Simulation summary

Crystal & Space group & Method & Remark & Result \\
\hline
NbTeSe & #160 & r2SCAN & the magnetic order is undecided & largest atomic magnetic moment 0.53 Bohr magnetons; μ0M 0.13 T; magnitude of the spin polarization at the Fermi level 60 %; E(lowest non-FM order) − E(FM) 1 meV per magnetic atom \\
GaSiO3 & #15 & r2SCAN+rVV10 & - & B0 137 GPa \\
CaFe2O4-type BaLa2O4 & - & r2SCAN, quasi-harmonic to first order & - & mean linear thermal expansion coefficient at 300 K from r2SCAN 12.5 10⁻⁶/K; mean linear CTE (300–1000 K, r2SCAN) 13.2 10⁻⁶/K; average Grüneisen parameter at 300 K (r2SCAN) 1.52; isochoric temperature derivative of pressure at 300 K from r2SCAN 3.11 MPa/K \\
Ta2Mo & I4/mmm & r2SCAN & - & ΔEf -0.16 eV/atom \\
RaP8(001) surface & #2 & r2SCAN & - & surface energy γ 0.52 J m⁻² \\
Sc5AsS5 & #12 & r2SCAN & - & electrical resistivity of a square nanowire 8 nm wide at 300 K (r2SCAN, with any SOC correction) 35.9 μΩ cm; r2SCAN Drude scattering time τ of electrons at 300 K, including any SOC correction 14.0 fs; resistivity due to phonon scattering at 77 K, calculated with Ziman's formula 2.45 μΩ cm; plasma frequency (r2SCAN, with any SOC correction) 3.70 eV; d ln ρe-ph/dT at T = 300 K (r2SCAN, SOC-corrected where applicable) 0.394 % per K; resistivity anisotropy ρ_max/ρ_min (r2SCAN, with any spin-orbit correction) 1.45 \\
Sr3In2N4 & Pnna & HSE06 & - & V/N 18.2 Å3/atom \\
thortveitite-type indium digermanate & - & r2SCANh & - & ΔEf -1.85 eV/atom \\